First-principles data

DFT-r2SCAN run on InGaZnO4 in the amorphous phase, Ga atom (neighbours O at 1.85, 1.87 and 1.92 Å; H at 1.60 Å; nearest metal Ga at 2.97 Å; 1.6 Å from the defect) at interstitial H (charge -1; as H on metal; nearest metals Ga at 1.6 Å, Zn at 2.0 Å, Ga at 2.8 Å, In at 3.0 Å and Ga at 3.3 Å) (remark: not checked against measurements; a learned potential made the glass; usually not the lowest form at this charge; includes a lasting rearrangement of the glass; without the cell's charged background, about 0.2 eV higher per unit of positive charge; with the core hole its sign may differ) finished: Ga 1s binding energy shift in the initial-state approximation, relative to the Ga mean in the pristine film = 0.23 eV, initial-state Ga 1s core-level shift (CLS) from the same atom's binding energy in the pristine structure = 0.30 eV